When the reaction Hf(OiPr)4 → C12H27HfO4* + H* (by C-H scission; Hf(OiPr)4 = tetraisopropoxohafnium) at a full inhibitor layer of butanethiol (bound by BuSH → C4H9S* + ½ H2; 6.1 per nm²) on clean W(110) (cell footprint 1.48 nm²) is calculated with rev-vdW-DF2//r²SCAN+rVV10 (remark: not checked against measurements; from a constrained structure, not a true saddle; the inhibitors move aside, over an unknown barrier), the transition-state level, with the zero of energy at the separated reactants is 4.25 eV, the activation barrier from the adsorbed state is 4.89 eV and the increase in TS energy caused by the inhibitor, relative to the uninhibited surface, each at its best site is 7.02 eV. When the reaction [C2H4S2]H* + HfCl4 → [C2H4S2]HfCl3* + HCl at a full inhibitor layer of 1,2-ethanedithiol (bound by ethanedithiol + OH* → C2H5S2* + H2O; 3.3 per nm²), less one molecule per cell, on amorphous HfO2 with 6.7 OH per nm² (1.19 nm² cell) is calculated with ωB97M-V//r²SCAN+rVV10 (remark: not checked against measurements; one patch of a glass that a learned potential made), the transition-state level, with the zero of energy at the separated reactants is -0.21 eV, the activation barrier from the adsorbed state is 1.34 eV, the energy of the adsorbed products relative to the separated reactants is -0.66 eV and the reaction energy between isolated reactants and isolated products is -0.21 eV. We ran optB88-vdW//r²SCAN+rVV10 on the reaction MoCl5 → MoCl4* + Cl* at a full inhibitor layer of methanesulfonic acid (bound by MeSO3H → CH3SO3* + ½ H2; 5.6 per nm²) on bare TiN(100) surface (cell footprint 1.78 nm²) (remark: not checked against measurements; from a constrained structure, not a true saddle) and found that its transition-state level, with the zero of energy at the separated reactants is 3.41 eV and its increase in TS energy caused by the inhibitor, relative to the uninhibited surface, each at its best site is 8.48 eV. When the reaction Co(C5H5)* + H2 → CoH(C5H5)* + H* (with that H on an atom that held the fragment) on amorphous Al$_{2}$O$_{3}$ surface with an OH density of 7.2 nm⁻² and chemisorbed O-Co(C$_{5}$H$_{5}$)* formed when cobaltocene reacts at O-H* and releases CpH (cell footprint 1.11 nm²) is calculated with r²SCAN+rVV10 (remark: not checked against measurements; its electronic state is in doubt; one patch of a glass that a learned potential made; the precursor's own reaction is doubtful; the reference surface isn't in its lowest form; the slab has a lower form), the transition-state level, with the zero of energy at the separated reactants is 0.17 eV. We ran optB88-vdW//r²SCAN+rVV10 on the reaction [C4H10Si]H* + Ru(EtCp)2 → [C4H10Si]Ru(EtCp)* + EtCpH (Ru(EtCp)2 = bis(ethylcyclopentadienyl)ruthenium) at a full inhibitor layer of butylsilane (bound by SiH3(nBu) → SiC4H11* + ½ H2; 6.1 per nm²) on clean Cu(111) (cell footprint 1.48 nm²) (remark: not checked against measurements; from a constrained structure, not a true saddle) and found that its transition-state level, with the zero of energy at the separated reactants is 9.71 eV and its activation barrier from the adsorbed state is 10.40 eV. When the reaction C6H18NSi2* + H2 → SiMe3(NHSiMe3) + H* at a full inhibitor layer of hexamethyldisilazane (bound by SiMe3(NHSiMe3) → Si2C6H18N* + ½ H2; 1.9 per nm²) on bare Ru(0001) (1.57 nm² cell) is calculated with optB88-vdW//r²SCAN+rVV10 (remark: r2SCAN+rVV10 missed its lab check on layers' densities and losses; a barrierless path may exist; a higher saddle may lie on the way), the transition-state level, with the zero of energy at the separated reactants is 0.29 eV and the largest barrier from any local minimum along the path is 1.17 eV. We ran r²SCAN+rVV10 on the reaction N-H* + MoCp2H2 → N-MoH2(C5H5)* + CpH (MoCp2H2 = bis(cyclopentadienyl)dihydridomolybdenum) at a full inhibitor layer of acetic acid (bound by AcOH + NH2* → C2H3O2* + NH3; 4.3 per nm²), less one molecule per cell, on a-Si$_{3}$N$_{4}$ with an areal density of 4.3 per nm² for NH$_{2}$ and 4.3 per nm² for NH (cell footprint 1.16 nm²) (remark: not checked against measurements; its edge-sharing tetrahedra may be unusually reactive; one patch of a glass that a learned potential made; the slab has a lower form) and found that its transition-state level, with the zero of energy at the separated reactants is 2.69 eV, its activation barrier from the adsorbed state is 3.56 eV, its increase in TS energy caused by the inhibitor, relative to the uninhibited surface, each at its best site is 1.29 eV, its energy of the adsorbed products relative to the separated reactants is 2.01 eV and its reaction energy between isolated reactants and isolated products is 2.38 eV. We ran r²SCAN+rVV10 on the reaction O-[C10H23Si]* + HfCl4 → O-HfCl3* + [C10H23Si]Cl at a full inhibitor layer of (dimethylamino)dimethyl(octyl)silane (bound by SiMe2(nOct)(NMe2) + H* → SiC10H23* + C2H7N; 2.8 per nm²), less one molecule per cell, on amorphous SiO2 with 4.1 OH per nm² (1.45 nm² cell) (remark: not checked against measurements; an unconfirmed saddle; one patch of a glass that a learned potential made; the reference layer relaxed to a lower form; the slab has a lower form) and found that its transition-state level, with the zero of energy at the separated reactants is 1.16 eV and its activation barrier from the adsorbed state is 2.13 eV. When the reaction [C6H6N]* + Hf(NMe2)4 → NMe2* + [C6H6N]Hf(NMe2)3* (Hf(NMe2)4 = tetrakis(dimethylamido)hafnium) at a full inhibitor layer of aniline (bound by aniline → C6H6N* + ½ H2; 3.9 per nm²), less one molecule per cell, on distorted cubic TaN(100), bare (cell footprint 1.54 nm²) is calculated with rev-vdW-DF2//r²SCAN+rVV10 (remark: not checked against measurements; from a constrained structure, not a true saddle; its electronic state is in doubt; the ideal slab's distortion is peculiar to this cell; the true top may be higher), the transition-state level, with the zero of energy at the separated reactants is 2.02 eV and the activation barrier from the adsorbed state is 2.85 eV. When the reaction Al(iBu)3 → Al(iBu)2* + iBu* (Al(iBu)3 = triisobutylaluminium) at a full inhibitor layer of butanethiol (bound by BuSH → C4H9S* + ½ H2; 5.9 per nm²), less one molecule per cell, on bare Mo(110) (1.54 nm² cell) is calculated with optB88-vdW//r²SCAN+rVV10 (remark: not checked against measurements; a surface atom is drawn up, over an unknown barrier; from a constrained structure, not a true saddle), the transition-state level, with the zero of energy at the separated reactants is 5.03 eV, the activation barrier from the adsorbed state is 6.02 eV and the increase in TS energy caused by the inhibitor, relative to the uninhibited surface, each at its best site is 7.56 eV.